| crystal | symmetry | system | functional | remark | result |
|---|---|---|---|---|---|
| La4O12Zr3 | #148 | +0.5% biaxial strain in the (0001) plane | DFT (PBEsol) | - | cell volume per atom 13.6 A^3/atom |
| CdCoCr4O8 | #216 | - | DFT-LDA | not the ground state | theoretical energy gap 0.00 eV |
| ordered Si0.5Ge0.5 | #6 | +1.6% uniaxial strain along [010] | DFT (PBE) | - | longest center-to-vertex distance in the Si coordination polyhedron 2.454 Å; average strain perpendicular to the loading direction -0.270 % |
| cubic Laves phase Ir2Y | - | -0.5% biaxial strain in the (001) plane | PET-MAD-S 1.6 (machine-learned potential) | - | strain energy per atom 0.647 meV/atom; average in-plane normal stress (+ tensile, − compressive) -1.159 GPa |
| ZrMoN2 | P-6m2 | - | r2SCAN meta-GGA | - | unit cell dimension a 2.980 Å; unit-cell parameter c 5.696 Å; D_calc 8.158 g/cc; mean nearest-neighbour (NN) spacing 2.189 Å |
| MoW2 | #69 | - | LAK | - | density of states N(E) averaged over approximately EF ± 0.2 eV 0.399 states/eV per atom |
| HT-CoLiO2 | - | - | DFT (PBEsol) | doubtful | εs 16.2 |
| Cr3Ge | #221 | - | MACE-MPA-0 (machine-learned potential) | - | cell volume per atom 12.3 A^3/atom |